First-principles data

* rhombohedral nickel subsulphide: OFR2 Ni spin moment 0.00 μB